| compound | space group | system | method | result |
|---|---|---|---|---|
| Zr2Pt2GaBi | I-42d, no. 122 | - | r²SCAN+D3(BJ)-ATM | CBM effective mass 0.84 m0 |
| (1 1 0) MgRhNiIn surface | F-43m, no. 216 | 6.6 Å film | HSE06 | near-Fermi-level density of states (DOS, window half-width ≈ 0.2 eV) 0.287 states/eV per atom |
| NbCo2Al3 | P4/mmm, no. 123 | Zn-on-Al substitution (Zn_Al) (8-fold site), 1 in 12 | TM | near-Fermi-level density of states (DOS, window half-width ≈ 0.4 eV) 0.488 states/eV per atom |
| (1 1 0) LaCuO3 surface | Pbcm, no. 57 | 7.6 Å film | r2SCAN | E_vac − E_CBM 3.60 eV |